Simulation summary

PBEsol on HSE06 geometries predicts that substitutional O on the N site complexed with interstitial H in h-BN (at the measured lattice, charge +1, spin 1/2, about Cs symmetry, nucleus: B with 3 N at 1.44 to 1.46 Å, 2.35 Å from the atom with the most spin, mean of 2 alike) has a ¹¹B Fermi contact term A_iso of -2.77 MHz, a b(¹¹B) (A∥ = a + 2b) of 1.10 MHz, a nuclear quadrupole coupling constant of ¹¹B of 3.44 MHz and a Voronoi atomic spin population ρ of 0.006 electrons.